Computed values

PET-OMat-S (machine-learned potential) run on AlFe3O6 (R3) finished: elastic stiffness constant C44 = 89.87 GPa, Voigt-Reuss-Hill Poisson ratio ν_VRH = 0.294, polycrystalline longitudinal sound velocity = 8.200 km s⁻¹, transverse elastic wave velocity in the polycrystal = 4.431 km s⁻¹, θD from the mean sound velocity = 681.3 K
revPBE run on rock-salt zirconium carbide (Fm-3m) finished: elastic stiffness constant C44 = 154.8 GPa, Voigt-Reuss-Hill Poisson ratio ν_VRH = 0.200, polycrystalline longitudinal sound velocity = 8.180 km s⁻¹, transverse elastic wave velocity in the polycrystal = 5.011 km s⁻¹, θD from the mean sound velocity = 696.6 K [expt.: C44 = 160 GPa (rock salt (B1)), Poisson's ratio = 0.196, longitudinal speed of sound = 8.24 km/s (298 K), Debye temperature = 587 K (diffraction)]